DFT results

With scalar-relativistic LDA, we obtain for an isolated pair of neutral Al and Au atoms (lowest electronic state found, spin-unrestricted) (remark: unlike r2SCAN's) a Nα − Nβ at R = 0.6 Å of 0.00 and a Nα − Nβ at R = 1.2 Å of 0.00.
With scalar-relativistic r2SCAN, we obtain for an isolated pair of neutral Cd and Ta atoms (lowest electronic state found, spin-unrestricted) (remark: spin-contaminated, so the true ground state's may differ) a Nα − Nβ at R = 0.4 Å of 1.
With scalar-relativistic Hartree-Fock, we obtain for an isolated system of one neutral tin atom and one neutral tungsten atom (lowest electronic state found, spin-unrestricted) (remark: unlike r2SCAN's) a Nα − Nβ at R = 1.4 Å of 4 and a Nα − Nβ at R = 1.5 Å of 4.
With scalar-relativistic Hartree-Fock, we obtain for an isolated system of one neutral iodine atom and one neutral barium atom (lowest electronic state found, spin-unrestricted) (remark: unlike r2SCAN's) a Nα − Nβ at R = 0.6 Å of 1, a Nα − Nβ at R = 0.8 Å of 7 and a Nα − Nβ at R = 1.2 Å of 3.